Simulation summary

At the GGA-PBEsol level, La3CuO6 [P2/m] shows a formation enthalpy of -2.78 eV per atom.
At the PET-MAD-S 1.6 (machine-learned potential) level, Tl3BiTe4 [I4/mmm, No. 139] shows a formation enthalpy of -0.30 eV per atom.
At the LAK level, La3YSe6 [P3m1] (remark: doubtful: it includes the strain energy of another functional's geometry) shows a formation enthalpy of -2.14 eV per atom.
At the GGA-PBEsol level, La6AlInC2 [Fm-3m] shows a formation enthalpy of -0.24 eV per atom.
Experimentally, Ga2O (phase not stated) has a formation enthalpy of -85 kcal/mol (298 K). According to r2SCAN meta-GGA, Ga2O [P63mc, No. 186] has a formation enthalpy of -0.81 eV per atom.
At the PBEsol+D3 level, Ba2Sn3O8 [C2/m, No. 12] shows a formation enthalpy of -2.20 eV per atom.
According to HSE06 hybrid DFT, VNi2Ag [P4/mmm] has a formation enthalpy of 0.13 eV per atom.
According to DFT-LDA, Zr3Pd4As4 [I-42m, No. 121] (remark: doubtful: it includes the strain energy of another functional's geometry) has a formation enthalpy of -0.73 eV per atom.
At the WC level, Cd2AlPN4 [Pmn21, No. 31] (remark: doubtful: it includes the strain energy of another functional's geometry) shows a formation enthalpy of -0.46 eV per atom.
At the SCAN+rVV10 level, WTiS2Se2 [R3m, No. 160] shows a formation enthalpy of -0.97 eV per atom.
According to SG4, Ga5AlN6 [P3m1, No. 156] (remark: doubtful: it includes the strain energy of another functional's geometry) has a formation enthalpy of -0.67 eV per atom.
At the r2SCAN meta-GGA level, Au5Li [P4/mmm] shows a formation enthalpy of -0.18 eV per atom.